The (11-20) surface of SrCuSb (P63/mmc) (4.5 Å film) was studied in PET-OMat-S (machine-learned potential), where its surface energy σ equals 0.66 J/m².

Antimony on the selenium site (SbSe) (3-fold site) in Cs2BaCd2Se4 (No. 12) (1 out of 12) was studied in DSH, where its theoretical gap between the highest occupied and lowest unoccupied levels equals 1.579 eV, its total spin magnetic moment of the cell equals 1 Bohr magnetons and its largest local magnetic moment (spin contribution) equals 0.488 Bohr magnetons.

Ti substituting for Zr (site 3 of 4) in HfZr4C2N3 (I4mm) (1 in 20) was studied in r2SCAN, where its unit cell dimension a equals 3.256 angstrom, its unit-cell parameter c equals 23.12 angstrom, its average bond length at the dopant site (6 nearest neighbors) equals 2.266 angstrom and its per-atom volume change ΔV/V0 equals -0.847 %.

Within PBEsol, platinum on the molybdenum site (PtMo) in TaMoN (No. 129) (1 out of 8) is found to have an energy of substitution of 0.95 eV.

Within PBEsol, a neutral Cu vacancy (site 1 of 4) in AgCu3In (P-1) (30-atom cell) is found to have a density of states N(E) averaged over approximately EF ± 0.4 eV of 0.306 states/eV per atom.

Within r²SCAN+rVV10, a sheet of 1T-Ta2CS2 (P-3m1) (1 layer) is found to have a formation energy of -1.09 eV/atom.

Within HSE06, La3Pd3Ag3Al5Ga (P1) (middle pair) (remark: doubtful: it includes the strain energy of another functional's geometry) is found to have a pair binding energy (negative = bound) of -0.052 eV.

Within optPBE-vdW, Pt substituting for Ir in Ti4IrAu (P4/mmm) (1 in 4) is found to have an energy of substitution of 0.17 eV.